monoclinic Al₈PAs₃Sb₄ in Pm, Al-site Sn (Sn_Al) (site 7 of 8), 1 out of 16 / PET-OMat-S (machine-learned potential) / energy of substitution 0.93 eV
tetragonal intermetallic Ti₂Ni₂AlBi in I4̄2d, (110)-oriented surface, 4.1 Å thick film / r2SCAN meta-GGA / EA 3.99 eV
orthorhombic cesium gold arsenide (Cs₂AuAs) in Cmcm / r2SCAN meta-GGA / hole effective mass m_h* harmonically averaged over directions 0.982 m₀ / G_H 5.81 GPa / E_VRH 15.71 GPa / VRH Poisson's ratio 0.352 / polycrystalline longitudinal sound velocity 2.058 km/s / aggregate shear-wave velocity V_S 0.982 km/s
tetragonal intermetallic Sc₂PdAu in P4/mmm / r²SCAN+SOC / mean Fermi speed 5.746 10⁵ m/s